| crystal | space group | case | method | remark | formation energy E_f [eV] |
|---|---|---|---|---|---|
| ordered Ta0.5Nb0.5P | Cm, #8 | neutral krypton in an interstitial position (Kr(i)), 36-atom supercell, elemental reference states | PET-MAD-S 1.6 (machine-learned potential) | - | 12.58 |
| MoSSe | P-6m2, #187 | neutral lithium in an interstitial position (Li(i)), 36-atom supercell, elemental reference states | PBE | doubtful: it includes the strain energy of another functional's geometry | -0.75 |
| Hf3TaNb2N6 | P3m1 | neutral Hf vacancy (site 3 of 3), 48-atom cell, from the pure elements | PET-OMat-S (machine-learned potential) | - | 2.66 |
| SnSi5 | P2_1/m, #11 | neutral vacancy on the silicon sublattice (VSi) (site 3 of 5), in the tin-rich limit, using a cell of 24 atoms | LDA | doubtful: it includes the strain energy of another functional's geometry | 2.56 |
| PdSeS | P2_1/c, #14 | neutral antisite palladium on the selenium sublattice (PdSe), 24-atom supercell, elemental reference states | PET-OMat-S (machine-learned potential) | doubtful: it includes the strain energy of another functional's geometry | 1.32 |
| YbSi | Cmcm, #63 | neutral oxygen in an interstitial position (O(i)), in the silicon-rich limit, using a cell of 32 atoms | SevenNet-0 (machine-learned potential) | - | -4.53 |
| LaYTa2O8 | C2, #5 | neutral antisite yttrium on the tantalum sublattice (YTa) (site 1 of 2), 24-atom supercell, elemental reference states | PBEsol | - | 4.03 |
| Si3CGe2 | P3m1 | neutral Si vacancy (next to 1 C), 24-atom cell, from the pure elements | PBEsol | doubtful | 1.61 |
| Ga3AlN4 | P-43m | neutral Al vacancy, 32-atom cell, from the pure elements | PET-OMat-S (machine-learned potential) | - | 9.20 |
| CoAuSi4 | C2/m, #12 | neutral antisite silicon on the gold sublattice (SiAu), biaxial ε_∥ = -0.8%, (10-10) plane in the ordered lattice's basis, cell size 24 atoms, μ_i at pure-element values | PBE | - | 0.34 |
| BaSrIn4As4 | P-3m1 | neutral As vacancy (site 2 of 2), 30-atom cell, from the pure elements | PET-OMat-S (machine-learned potential) | - | 2.09 |
| ordered Hg0.6Zn0.4Se0.2Te0.8 | Cm, #8 | neutral vacancy on the zinc sublattice (VZn) (next to 3 Se and 1 Te), 30-atom supercell, elemental reference states | r2SCAN | - | 1.85 |